crystal	symmetry	method	cell volume per atom [Å³/atom]
tetragonal ordered Hf0.25Zr0.75O2	I-42m	PET-OMAD-S (machine-learned potential)	11